First-principles data

Cd2PbTe3 [Pmn21, #31]
functional: r²SCAN
lowest q = 0 optical phonon frequency ν_opt (minus sign if imaginary): 11.56 1/cm

Si5C [P3m1, #156], at 4 GPa
functional: r²SCAN
lowest q = 0 optical phonon frequency ν_opt (minus sign if imaginary): 104.0 1/cm

Al3GaAs2Sb2 [P3m1, #156], shear strain of +2.25% between the [0001] and [11-20] directions
functional: r²SCAN
lowest q = 0 optical phonon frequency ν_opt (minus sign if imaginary): 44.61 1/cm

ZrAuCd2 [P4/mmm], on the lattice of ZrAuIn2
functional: PET-OMat-S (machine-learned potential)
lowest q = 0 optical phonon frequency ν_opt (minus sign if imaginary): 23.66 1/cm

Pt5IrNb2 [I4/mmm, #139], uniaxial strain ε = -1% along [100]
functional: r²SCAN
lowest q = 0 optical phonon frequency ν_opt (minus sign if imaginary): 61.74 1/cm

AlNiF6 [C2/m, #12], with the lattice vectors of PtAlF6
functional: rVV10
lowest q = 0 optical phonon frequency ν_opt (minus sign if imaginary): 133.6 1/cm

BaMgCu2P2 [P-3m1]
functional: r²SCAN
lowest q = 0 optical phonon frequency ν_opt (minus sign if imaginary): 82.33 1/cm

BiCuBa [P-6m2, #187]
functional: PET-OMAD-S (machine-learned potential)
lowest q = 0 optical phonon frequency ν_opt (minus sign if imaginary): 66.65 1/cm

SnPdScMg [F-43m, #216]
functional: r²SCAN
lowest q = 0 optical phonon frequency ν_opt (minus sign if imaginary): 31.12 1/cm

Ti2Nb2CN2 [Imm2, #44]
functional: PBEsol
lowest q = 0 optical phonon frequency ν_opt (minus sign if imaginary): 175.2 1/cm
λ: 0.559
mean free path of electrons at room temperature: 3.510 nm

4H-zinc(II) sulfide
functional: PBEsol
lowest q = 0 optical phonon frequency ν_opt (minus sign if imaginary): 55.41 1/cm
direction-averaged optical dielectric constant: 6.062
static refractive index n(0) averaged over directions: 2.462
birefringence Δn (ne − no): 0.013
experiment: ZnS (phase not stated): electronic permittivity = 5.13 (square of refractive index), refractive index = 2.356 (Ag-activated); ZnS (wurtzite, P63mc): size of the birefringence = 0.02

HgCs2I [Cmcm, #63]
functional: LDA
lowest q = 0 optical phonon frequency ν_opt (minus sign if imaginary): 11.72 1/cm

SnBrI3 [P21, #4], at 4 GPa
functional: PET-OMAD-S+D3(BJ) (machine-learned potential)
lowest q = 0 optical phonon frequency ν_opt (minus sign if imaginary): 18.38 1/cm

Ga3InN3As [Cm, #8]
functional: SevenNet-l3i5 (machine-learned potential)
lowest q = 0 optical phonon frequency ν_opt (minus sign if imaginary): 69.56 1/cm

Co2CaSiSb [I4mm, #107]
functional: r²SCAN
lowest q = 0 optical phonon frequency ν_opt (minus sign if imaginary): 154.3 1/cm

gadolinium vanadate [P4/nbm, #125]
functional: HSE06
lowest q = 0 optical phonon frequency ν_opt (minus sign if imaginary): 103.0 1/cm

Ti2Zr4B3C [C2], on the lattice of Hf2Zr4B3C
functional: PET-OMAD-S (machine-learned potential)
lowest q = 0 optical phonon frequency ν_opt (minus sign if imaginary): 147.8 1/cm

NiCuO2 [C2/m, #12], under biaxial strain of -1% in the (001) plane
functional: PET-OMat-S (machine-learned potential)
lowest q = 0 optical phonon frequency ν_opt (minus sign if imaginary): 135.0 1/cm

Al2CoY [Cmcm, #63], uniaxial strain ε = +0.5% along [100]
functional: PBEsol
lowest q = 0 optical phonon frequency ν_opt (minus sign if imaginary): 119.5 1/cm

tungstic oxide [P21/c, #14], shear strain of +1.2% between the [001] and [010] directions
functional: r²SCAN
lowest q = 0 optical phonon frequency ν_opt (minus sign if imaginary): 57.07 1/cm

chalcopyrite ZnSnAs2 [I-42d]
functional: vdW-DF2
lowest q = 0 optical phonon frequency ν_opt (minus sign if imaginary): 54.38 1/cm

CaB2HfO6 [R-3c, #167], under biaxial strain of -1.2% in the (0001) plane
functional: PBEsol
lowest q = 0 optical phonon frequency ν_opt (minus sign if imaginary): 48.76 1/cm
direction-averaged optical dielectric constant: 3.424
static refractive index n(0) averaged over directions: 1.850
birefringence Δn (ne − no): -0.121

coloradoite (mercuric telluride), uniaxial strain ε = +3% along [111]
functional: r²SCAN
lowest q = 0 optical phonon frequency ν_opt (minus sign if imaginary): 94.68 1/cm
lattice contribution to the thermal conductivity normal to the c axis at room temperature: 1.125 W/m·K
κL,c(300 K): 1.228 W/m·K
experiment: unstrained HgTe (F-43m): thermal conductivity = 0.02 W/(cm K); unstrained HgTe (sphalerite, F-43m): thermal conductivity = 2 W/(m K) (300 K)

As2Sb2S3 [R-3m, #166]
functional: rVV10
lowest q = 0 optical phonon frequency ν_opt (minus sign if imaginary): -83.52 1/cm